Q: What does PET-OMat-S (machine-learned potential) give for Sc2Cd (Cmcm)?
A: The heat of formation is -0.21 eV atom⁻¹.

Task: estimate the RPA@r²SCAN result for Mo2AlRh (P4/mmm).
Answer: heat of formation -0.24 eV atom⁻¹

Q: What does DFT-LDA give for ScCu4Sn (F-43m)?
A: The heat of formation is -0.25 eV atom⁻¹.

Task: estimate the r²SCAN+rVV10 result for SnWS4 (P-6m2) (remark: doubtful: it includes the strain energy of another functional's geometry).
Answer: heat of formation -0.51 eV atom⁻¹

Q: What does DFT (PBEsol) give for Sc4InAlN6 (Amm2)?
A: The heat of formation is -1.48 eV atom⁻¹.

Task: estimate the MACE-MPA-0 (machine-learned potential) result for Cu2Ge2STe3 (R3m).
Answer: heat of formation -0.04 eV atom⁻¹

Q: What does TPSS give for RbIrS2 (R-3m)?
A: The heat of formation is -0.33 eV atom⁻¹.

Q: What does PET-OMat-S (machine-learned potential) give for SnPb3STeSe2 (Pmm2)?
A: The heat of formation is -0.48 eV atom⁻¹.

Task: estimate the HSE06 hybrid DFT result for TiSiC2 (R3m).
Answer: heat of formation -0.22 eV atom⁻¹

Q: What does optB88-vdW give for K2ZnSnSeTe3 (Cm) (remark: doubtful: it includes the strain energy of another functional's geometry)?
A: The heat of formation is -0.64 eV atom⁻¹.

Task: estimate the r2SCAN meta-GGA result for InGa5BSb7 (R3m).
Answer: heat of formation -0.06 eV atom⁻¹

Task: estimate the DFT-LDA result for NbSn2 (I4/mcm) (remark: doubtful: it includes the strain energy of another functional's geometry).
Answer: heat of formation -0.15 eV atom⁻¹

Task: estimate the r²SCAN+rVV10 result for Y3Ir2CuAl3 (P-62m).
Answer: heat of formation -0.79 eV atom⁻¹

Task: estimate the r2SCAN meta-GGA result for Sr2CaSbBr3 (P4/mmm).
Answer: heat of formation -2.07 eV atom⁻¹

Task: estimate the DFT (PBEsol) result for Lu2CuAl3 (P3m1).
Answer: heat of formation -0.41 eV atom⁻¹

Q: What does SevenNet-0+D3(BJ) (machine-learned potential) give for MgLu2GeO6 (R3)?
A: The heat of formation is -3.00 eV atom⁻¹.